Simulation summary

## InGaZnO4 quenched into the amorphous state at 3 K ps⁻¹, O atom (bonded to 2 In and 1 Zn; 2.64 Å from the defect) at interstitial H (charge +1; as a hydroxyl; nearest metals Ga at 2.5 Å, Zn at 2.7 Å, Zn at 2.7 Å, In at 2.8 Å and Zn at 2.8 Å)
HSE06 on r2SCAN geometries results
remark: such values missed their lab check; a learned potential made the glass
quadrupole coupling C_Q of ¹⁷O: 5.08 MHz

## a-InGaZnO (In:Ga:Zn = 1:3:2), O atom (bonded to 1 Ga and 2 Zn at 1.80 to 1.94 Å) (the lower in coupling of 2 such), quenched sample no. 4, free of defects
r²SCAN results
remark: such values missed their lab check; a learned potential made the glass
quadrupole coupling C_Q of ¹⁷O: 5.11 MHz
field-gradient asymmetry η: 0.34